Simulation summary

A P interstitial (P(i)) in aluminium nitride (net charge +5 e) was studied in r2SCAN meta-GGA (remark: its structure depends on the supercell's size), where its distance from P to Al (the nearest Al) equals 2.45 Å and its stretching force constant between P and Al (the nearest Al) equals 9.0 eV/Å². The reaction W-O + HF → W-F + H-O of one molecule with one W-O bond in amorphous WO3 (at one 1.69 Å bond picked as typical, with the attacked W bonded to 6 O, and the leaving O to 1 W, in the product) was studied in r²SCAN+rVV10 (remark: a learned potential made the glass; its cells are open ones, with large voids; the attacked bond doesn't fully break), where its distance from the attacked W to the leaving O equals 1.88 Å, its distance from the attacked W to the molecule's F equals 1.89 Å, its distance from the molecule's F to the transferred H equals 2.10 Å and its distance from the leaving O to the transferred H equals 0.98 Å. An ordered monolayer of the sulfonic acid C6H6O3S (R-SO3H → RSO3* + ½ H2, R = phenyl) on bare Ru(0001) (3.97 molecules per nm², 2 per cell) was studied in optB88-vdW on rev-vdW-DF2 geometries (remark: not checked against measurements; noisy by about 0.05 eV), where its work function of the uncoated surface equals 5.32 eV. a Si dangling bond back-bonded to three O atoms near the interface of SiO2 on Si0.75Ge0.25(110) strained to Si (4.3 Å into the amorphous SiO2 from interface 2, total charge 0, reaction: Si• + H2S → Si-SH + H) was studied in LC-ωPBE + transition-state theory with a kT/h prefactor (remark: one path at one site in one model; the bonds that change differ from those named; only one step of a longer route, starting from an intermediate; not checked against measurements), where its log10 of the zero-point-corrected reverse rate per second (at 125 °C) equals 3.2 and its log10 of the zero-point-corrected reverse rate per second (at 400 °C) equals 7.4.